OsRuN4 (Pmn2_1), m/n superlattice, m = 2, n = 2 / r²SCAN / Os–neighbour distance averaged over the 6 closest atoms: 2.078 angstrom